Calculated properties

When interstitial H in Na4MgTeO6 (C2) (in the growth that favours it most) is calculated with r²SCAN with HSE06 band edges, the energy of defect formation with the Fermi level at the gap centre is 0.65 eV.
When a random solid solution of Cu₀.₈₇₅Ag₀.₁₂₅AlS₂ (No. 122) is calculated with r2SCAN, the E_f is -0.96 eV atom⁻¹.